DFT results

Crystal  Space group  Theory  400–700 nm absorption cross section per volume of a sphere in water in the small-particle limit [μm²/μm³]  700–1350 nm absorption cross section per volume of a sphere in water in the small-particle limit [μm²/μm³]
NbPtGa  P63/mmc  r2SCAN  13  4.1